Task: estimate the r2SCAN+D3(BJ)-ATM result for the neutral gallium self-interstitial (Ga_i) in InGa2Al3P6 in P-4m2 (24-atom supercell) (remark: doubtful).
Answer: net spin moment of the cell 0.250 μB and largest spin moment on one atom 0.032 μB

In experiments on GeSe (Pnma), the band gap is 1.1 eV (orthorhombic distorted rocksalt).
Task: estimate the HSE06 hybrid DFT result for orthorhombic GeSe.
Answer: theoretical widest gap near the Fermi level 1.372 eV and theoretical gap between filled and empty levels 1.372 eV

Q: What does SCAN+rVV10 give for phosphorus at the selenium position (P_Se) (site 3 of 4) in ordered InTe0.375Se0.5S0.125 in P3m1 (1 out of 12) (remark: doubtful: the moment doesn't fit the electron count, so bands are partly filled on this k-mesh)?
A: The net spin moment of the cell is 0.556 μB and the largest spin moment on one atom is 0.095 μB.

Task: estimate the HSE06 hybrid DFT result for Ba2Pt6AlP in R-3m.
Answer: theoretical band gap 0.0 eV